Calculations on monoclinic VNbTa2O10 (Pm, #6) (uniaxial strain ∥ [001]: +1.5%) with PBE yield an energy relative to the unstrained structure of 1.797 meV/atom and a uniaxial stress (+ tensile, − compressive) of 2.892 GPa.
With revPBE, we obtain for monoclinic Ni2PtCoSi4 (P2_1/m, #11) (under biaxial strain of +1.6% in the (001) plane) an electronic density of states near the Fermi level (within about 0.4 eV) of 0.309 states/eV per atom.
With PET-MAD-S 1.6 (machine-learned potential), we obtain for Ta2Mo2GeSi7 (P4mm) (remark: without LO-TO splitting) a highest Γ-point phonon frequency of 407 cm^-1.
With optB88-vdW, we obtain for pre-perovskite TiPbO3 (I4/m, #87) (uniaxial strain ∥ [110]: -1%) an electron band mass of 1.05 mₑ.
Calculations on orthorhombic WSi3O8 (Pmm2, #25) with MACE-MPA-0 (machine-learned potential) yield a volume per atom of 9.2 A^3/atom.
With LDA, we obtain for tetragonal Nb4N5 (I4/m, #87) (under biaxial strain of -1.5% in the (100) plane) an electronic density of states near the Fermi level (within about 0.2 eV) of 0.215 states/eV per atom.
Calculations on orthorhombic ZnSn7O8 (Pmm2, #25) (under biaxial strain of -1.5% in the (001) plane) with r2SCAN+D3(BJ) (remark: doubtful) yield an energy relative to the unstrained structure of 5.021 meV/atom.
Calculations on SnSSe (P2/m) (+3% uniaxial strain along [001]) with SevenNet-l3i5+D3(BJ) (machine-learned potential) yield a volume per atom of 24.7 A^3/atom.
With PBE+D3, we obtain for trigonal Al3As2P (P3m1, #156) a polycrystalline transverse sound velocity of 3.647 km/s and a Debye temperature from elastic wave velocities of 428.8 K.
With PBE+D3(BJ), we obtain for tetragonal Fe3SeTe2 (P4mm, #99) (uniaxial strain ∥ [100]: +3%) a volume per atom of 19.4 A^3/atom.
With PBE, we obtain for rhombohedral InZnScO4 (R3m, #160) a softest optical mode frequency at q = 0 (negative if unstable) of 80.94 cm^-1.
With PBEsol, we obtain for cubic Nb3As (Pm-3n, #223) (+1.12% shear deformation between [001] and [110]) a nearest-neighbor distance averaged over all atoms of 2.614 Å, a shortest As–neighbor distance in the first coordination shell of 2.833 Å and a maximum first-shell bond length around arsenic of 2.849 Å.
Calculations on rhombohedral WAlN2 (R-3m, #166) with LDA yield an electronic density of states near the Fermi level (within about 0.2 eV) of 0.247 states/eV per atom and an average Fermi velocity of 6.863 10⁵ m/s.
Calculations on hexagonal MoTiN2 (P-6m2, #187) with PET-OMat-S (machine-learned potential) yield a softest optical mode frequency at q = 0 (negative if unstable) of 205.8 cm^-1.
Calculations on Nb3NiSe6 (P6322) with RPBE (remark: not the ground state) yield an electronic density of states near the Fermi level (within about 0.4 eV) of 0.597 states/eV per atom, a near-EF spin polarization of -1.96 % and a maximum local spin moment of 0.647 μ_B.
Calculations on tetragonal ordered Mg0.5Zn0.5Cl2 (P-4m2, #115) with rev-vdW-DF2 yield a softest optical mode frequency at q = 0 (negative if unstable) of 50.00 cm^-1.
Calculations on orthorhombic Zr3GeO8 (Cmmm, #65) with PBEsol yield a softest optical mode frequency at q = 0 (negative if unstable) of 60.28 cm^-1.
Calculations on trigonal PbCdSSe (P3m1, #156) with MACE-MPA-0 (machine-learned potential) yield a volume per atom of 32.7 A^3/atom.
With PBE, we obtain for monoclinic VTi2CN2 (C2/m, #12) (chemically ordered, Immm) an electronic density of states near the Fermi level (within about 0.4 eV) of 0.474 states/eV per atom.
With rev-vdW-DF2, we obtain for rhombohedral AsI3 (R-3, #148) (uniaxial strain ∥ [1-100]: -1.6%) an energy relative to the unstrained structure of 1.028 meV/atom and a uniaxial stress (+ tensile, − compressive) of -0.540 GPa.
With PBE, we obtain for tetragonal VCrO4 (I4_1md, #109) (+0.75% shear deformation between [100] and [001]) a net magnetic moment μ of 0.50 Bohr magnetons per atom.
Calculations on orthorhombic Ti2SrBaO6 (Amm2, #38) (+4.5% biaxial (001) strain at constant perpendicular cell length) with PBE yield an energy relative to the unstrained structure of 46.83 meV/atom and a half-trace of the in-plane stress tensor (compression negative) of 11.68 GPa.
Calculations on monoclinic LuLaF6 (P2/m, #10) with SevenNet-l3i5 (machine-learned potential) yield a GH of 31.48 GPa and a polycrystalline Young's modulus (Hill) of 83.57 GPa.
Calculations on a free-standing 2D crystal of ordered ZrS1.5Se0.5 (ε_biax = -0.8% in plane) with r2SCAN yield a calculated Eg^dir of 1.382 eV.